First-principles data

Task: estimate the r²SCAN result for Zn2SnO4 (P4122) with Sb on 12.5% of the Sn sites (1.5×10²¹ cm⁻³) (periodic array of neutral dopants, at the undoped r2SCAN lattice, no spin-orbit coupling) (remark: the same calculation in HSE06 missed its lab check).
Answer: electron optical effective mass 0.471 mₑ and ħω_p 2.13 eV

Task: estimate the TASK on r²SCAN geometries result for wurtzite CdSe, space group P6₃mc (No. 186), doped with In at 2.78% of the Cd sites (4.9×10^20 cm^-3) (periodically arranged neutral impurities, cell dimensions from r2SCAN+rVV10 for the undoped crystal, no spin-orbit interaction) (remark: the same calculation in HSE06 missed its lab check; the mass is rough, as the band is strongly mixed).
Answer: electron optical effective mass 0.402 mₑ and ħω_p 1.29 eV

Q: What does r²SCAN give for CdTe (F-43m) with Cl on 6.25% of the Te sites (9.0×10²⁰ cm⁻³) (periodic array of neutral dopants, at the undoped r2SCAN+rVV10 lattice, no spin-orbit coupling) (remark: the same calculation in HSE06 missed its lab check; the mass is rough, as the band is strongly mixed; the sampled k-points may miss some valleys)?
A: The electron optical effective mass is 0.382 mₑ and the ħω_p is 1.81 eV.

Task: estimate the r²SCAN result for heavily doped BP (F-43m) with 1.56% substitution of B by C ([C] = 6.7×10²⁰ cm⁻³) (periodic charge-neutral doping, pristine r2SCAN lattice constants, SOC not included) (remark: the same calculation in HSE06 missed its lab check; the mass is rough, as the band is strongly mixed).
Answer: electron optical effective mass 0.378 mₑ and ħω_p 1.56 eV

Q: What does TASK on r²SCAN geometries give for Zn2SnO4 (P4122) with Sb on 12.5% of the Zn sites (3.1×10²¹ cm⁻³) (periodic array of neutral dopants, site beside 4 O, at the undoped r2SCAN lattice, site symmetry 2, no spin-orbit coupling) (remark: the same calculation in HSE06 missed its lab check; the mass is rough, as the band is strongly mixed)?
A: The electron optical effective mass is 0.818 mₑ and the ħω_p is 2.28 eV.

Task: estimate the r²SCAN on r²SCAN+rVV10 geometries result for substitutionally doped 2H-WS2 (P63/mmc, I on S, site fraction 6.25%, N_I = 2.3×10²¹ cm⁻³) (bulk layered material, ordered neutral dopants, lattice constants fixed at pristine r2SCAN+rVV10 values, SOC neglected) (remark: the same calculation in HSE06 missed its lab check; the sampled k-points may miss some valleys).
Answer: electron optical effective mass 0.603 mₑ and ħω_p 2.29 eV